CuLa<sub>2</sub>Ru (Amm2) / r2SCAN / unscreened plasma energy of free electrons 3.83 eV / least unscreened plasma energy over polarisations 3.36 eV / lowest plasmon 10.15 eV / plasmonic quality −ε1/ε2 at 633 nm 0.15 / sunlight absorbed by an opaque piece 38 % / daylight through a 10 nm film 18 %
Au<sub>8</sub>In<sub>2</sub>Y (C2/m) / r2SCAN / unscreened plasma energy of free electrons 5.29 eV / least unscreened plasma energy over polarisations 4.41 eV / lowest plasmon 10.97 eV / plasmonic quality −ε1/ε2 at 633 nm 0.50 / sunlight absorbed by an opaque piece 30 % / daylight through a 10 nm film 25 %
Ca<sub>2</sub>In<sub>2</sub>Mg<sub>15</sub> (R-3m) / r2SCAN / unscreened plasma energy of free electrons 3.57 eV / least unscreened plasma energy over polarisations 3.38 eV / lowest plasmon 10.67 eV / plasmonic quality −ε1/ε2 at 633 nm 1.4 / sunlight absorbed by an opaque piece 20 % / daylight through a 10 nm film 20 %
SeTa (R-3m) / r2SCAN+rVV10 / unscreened plasma energy of free electrons 1.72 eV / least unscreened plasma energy over polarisations 0.66 eV / lowest plasmon 8.28 eV / sunlight absorbed by an opaque piece 57 % / daylight through a 10 nm film 25 % / width of hyperbolic range 0.00 eV
AlScY<sub>2</sub> (P4/mmm) / r2SCAN / unscreened plasma energy of free electrons 2.29 eV / least unscreened plasma energy over polarisations 1.67 eV / lowest plasmon 12.57 eV / plasmonic quality −ε1/ε2 at 633 nm 0.45 / sunlight absorbed by an opaque piece 42 % / daylight through a 10 nm film 31 %
Ni<sub>4</sub>Y<sub>3</sub>Zn<sub>2</sub> (C2/m) / r2SCAN / unscreened plasma energy of free electrons 3.59 eV / least unscreened plasma energy over polarisations 2.78 eV / lowest plasmon 13.07 eV / plasmonic quality −ε1/ε2 at 633 nm 0.16 / sunlight absorbed by an opaque piece 38 % / daylight through a 10 nm film 26 %
AlGa<sub>5</sub> (I4/mcm) / r2SCAN / unscreened plasma energy of free electrons 8.43 eV / least unscreened plasma energy over polarisations 7.65 eV / lowest plasmon 13.83 eV / plasmonic quality −ε1/ε2 at 633 nm 1.8 / sunlight absorbed by an opaque piece 12 % / daylight through a 10 nm film 9 %
CaZn11Al (C2/m) / r2SCAN / unscreened plasma energy of free electrons 5.70 eV / least unscreened plasma energy over polarisations 4.86 eV / lowest plasmon 12.21 eV / plasmonic quality −ε1/ε2 at 633 nm 0.58 / sunlight absorbed by an opaque piece 25 % / daylight through a 10 nm film 11 %
Sr2Pt2Zn3 (C2/m) / r2SCAN / unscreened plasma energy of free electrons 4.17 eV / least unscreened plasma energy over polarisations 3.19 eV / lowest plasmon 11.08 eV / plasmonic quality −ε1/ε2 at 633 nm 0.81 / sunlight absorbed by an opaque piece 38 % / daylight through a 10 nm film 43 %
AlIn<sub>5</sub>Sr<sub>6</sub> (Cmmm) / r2SCAN / unscreened plasma energy of free electrons 5.43 eV / least unscreened plasma energy over polarisations 5.28 eV / lowest plasmon 10.05 eV / plasmonic quality −ε1/ε2 at 633 nm 0.81 / sunlight absorbed by an opaque piece 34 % / daylight through a 10 nm film 36 %
BNi<sub>4</sub>Pd<sub>2</sub>Sc<sub>2</sub> (P4/mmm) / r2SCAN / unscreened plasma energy of free electrons 2.76 eV / least unscreened plasma energy over polarisations 1.84 eV / lowest plasmon 13.22 eV / plasmonic quality −ε1/ε2 at 633 nm 0.01 / sunlight absorbed by an opaque piece 41 % / daylight through a 10 nm film 19 %
CaLaRh (P3m1) / r2SCAN+rVV10 / unscreened plasma energy of free electrons 1.85 eV / lowest plasmon 10.38 eV / plasmonic quality −ε1/ε2 at 633 nm 0.07 / sunlight absorbed by an opaque piece 46 % / daylight through a 10 nm film 30 % / width of hyperbolic range 0.00 eV
AlNiSc (Pnma) / r2SCAN / unscreened plasma energy of free electrons 3.58 eV / least unscreened plasma energy over polarisations 2.82 eV / lowest plasmon 15.13 eV / plasmonic quality −ε1/ε2 at 633 nm 0.02 / sunlight absorbed by an opaque piece 40 % / daylight through a 10 nm film 21 %
TaNi4Al5 (P4/mmm) / r2SCAN / unscreened plasma energy of free electrons 4.84 eV / least unscreened plasma energy over polarisations 4.03 eV / lowest plasmon 18.95 eV / plasmonic quality −ε1/ε2 at 633 nm 0.22 / sunlight absorbed by an opaque piece 40 % / daylight through a 10 nm film 29 %
MgPd<sub>2</sub>Zn<sub>2</sub>Zr (P-3m1) / r2SCAN / unscreened plasma energy of free electrons 5.12 eV / least unscreened plasma energy over polarisations 4.53 eV / lowest plasmon 13.57 eV / plasmonic quality −ε1/ε2 at 633 nm 0.31 / sunlight absorbed by an opaque piece 36 % / daylight through a 10 nm film 31 %
MgRh<sub>4</sub>Sc (F-43m) / r2SCAN / unscreened plasma energy of free electrons 4.66 eV / lowest plasmon 9.35 eV / plasmonic quality −ε1/ε2 at 633 nm 0.57 / sunlight absorbed by an opaque piece 30 % / daylight through a 10 nm film 16 % / mean interband ε2 from 800 to 2500 nm 62
Ga<sub>6</sub>Pt<sub>8</sub>Rh (R-3) / r2SCAN / unscreened plasma energy of free electrons 5.01 eV / least unscreened plasma energy over polarisations 4.88 eV / lowest plasmon 20.18 eV / plasmonic quality −ε1/ε2 at 633 nm 0.27 / sunlight absorbed by an opaque piece 38 % / daylight through a 10 nm film 26 %
Cu<sub>6</sub>Ga<sub>6</sub>Sn (Immm) / r2SCAN / unscreened plasma energy of free electrons 6.80 eV / least unscreened plasma energy over polarisations 6.64 eV / lowest plasmon 14.71 eV / plasmonic quality −ε1/ε2 at 633 nm 0.79 / sunlight absorbed by an opaque piece 21 % / daylight through a 10 nm film 12 %
TaNbZn2 (P4/mmm) / r2SCAN / unscreened plasma energy of free electrons 5.65 eV / least unscreened plasma energy over polarisations 3.58 eV / lowest plasmon 17.02 eV / sunlight absorbed by an opaque piece 42 % / daylight through a 10 nm film 26 % / width of hyperbolic range 0.00 eV
La<sub>2</sub>MgRh<sub>3</sub>Sn<sub>4</sub> (P-4m2) / r2SCAN / unscreened plasma energy of free electrons 3.77 eV / least unscreened plasma energy over polarisations 2.20 eV / lowest plasmon 13.39 eV / plasmonic quality −ε1/ε2 at 633 nm 0.07 / sunlight absorbed by an opaque piece 44 % / daylight through a 10 nm film 35 %
YPd5In2 (I4/mmm) / r2SCAN / unscreened plasma energy of free electrons 4.08 eV / least unscreened plasma energy over polarisations 3.64 eV / lowest plasmon 10.71 eV / sunlight absorbed by an opaque piece 44 % / daylight through a 10 nm film 25 % / width of hyperbolic range 0.00 eV
Ag<sub>5</sub>SrZn<sub>7</sub> (Imm2) / r2SCAN / unscreened plasma energy of free electrons 5.95 eV / least unscreened plasma energy over polarisations 5.74 eV / lowest plasmon 9.43 eV / plasmonic quality −ε1/ε2 at 633 nm 2.0 / sunlight absorbed by an opaque piece 17 % / daylight through a 10 nm film 33 %
NZnZr<sub>2</sub> (Cmcm) / r2SCAN / unscreened plasma energy of free electrons 3.16 eV / least unscreened plasma energy over polarisations 2.35 eV / lowest plasmon 15.36 eV / sunlight absorbed by an opaque piece 44 % / daylight through a 10 nm film 23 % / width of hyperbolic range 0.00 eV
BiF<sub>6</sub>Zn (R-3) / r2SCAN / unscreened plasma energy of free electrons 2.09 eV / least unscreened plasma energy over polarisations 1.95 eV / lowest plasmon 1.26 eV / interband onset 1.90 eV / width of clear window above plasmon 0.64 eV / sunlight absorbed by an opaque piece 77 %